{"compound": "IrCo2Ni", "space_group": "Pmmm, orthorhombic", "system": "(110) surface, 6.3 Å thin film", "method": "revPBE", "remark": "not the ground state", "electronic DOS in a window of about ±0.2 eV centered on the Fermi energy [states/eV per atom]": 1.405, "spin polarization near the Fermi level [%]": -31.00, "largest local magnetic moment (spin contribution) [Bohr magnetons]": 1.867}